DFT results

Q: What does DFT-LDA give for antipolar orthorhombic Pbca Hf0.5Zr0.5O2 with a cobalt cation fraction of 9.38% and a compensating oxygen-vacancy concentration of 4.69% of O sites (stress-free, one quasi-random Zr15Hf14Co3O61 cell) (remark: not checked against measurements)?
A: The ΔE vs. Pca2_1 is -11.0 meV per formula unit.

Q: What does r²SCAN on r²SCAN+rVV10 geometries give for the reaction Si-Si + H2O → Si-OH + H-Si of one molecule with one Si-Si bond in silicon-rich amorphous SiN:H containing 13 at.% hydrogen (modeled as Si52N56H16) (at one 2.6 Å bond picked for a low transition state, with the attacked Si bonded to 2 N and 2 Si, and the leaving Si to 1 N and 3 Si at angles of 109°, 112° and 126° to the bond) (remark: not checked against measurements; the glass is a bond-switching model)?
A: The energy of the unreacted molecule adjacent to the bond vs. the isolated molecule and guest-free glass is -0.52 eV.